[HSE06 on r²SCAN geometries] amorphous form of InGaZnO4, Ga atom (bonded to 5 O at 1.89 to 2.13 Å), melt-quench model no. 5, without defects (remark: such values missed their lab check; a learned potential made the glass): nuclear quadrupole coupling constant C_Q of ⁷¹Ga = -20.5 MHz